When Ru on Al's site in alpha-Al2O3 (R-3c) (charge -2, spin 1/2, about C1 symmetry, nucleus: Al with 6 O at 1.75 to 2.02 Å, 3.53 Å from the atom with the most spin) is calculated with PBEsol on HSE06 geometries (remark: this charge is never the stable one), the ²⁷Al CQ is -8.47 MHz and the net unpaired spin inside the atomic Voronoi polyhedron is 0.003 electrons.
When a N–Y defect pair (N_i–Y_Al) in w-AlN (charge +2, spin 1/2, about C1 symmetry, nucleus: Al with 4 N at 1.83 to 2.00 Å, 2.49 Å from the atom with the most spin) is calculated with PBEsol on HSE06 geometries, the ²⁷Al CQ is 21.3 MHz and the net unpaired spin inside the atomic Voronoi polyhedron is 0.020 electrons.